First-principles data

Within r²SCAN, an O atom (bonded to 1 In and 3 Zn; 3.58 Å from the defect) at an O vacancy holding one H (charge +1; as H on metal; the missing O was bonded to 1 Ga and 3 Zn; nearest metals Ga at 1.8 Å, Zn at 1.9 Å, Zn at 2.9 Å, Zn at 3.1 Å and Ga at 3.3 Å) in amorphous InGaZnO4 (cooled at 3 K/ps) (remark: such values missed their lab check; a learned potential made the glass; includes a lasting rearrangement of the glass) is found to have a C_Q (e²qQ/h) of ¹⁷O of 2.81 MHz and a quadrupolar asymmetry parameter η_Q of 0.70.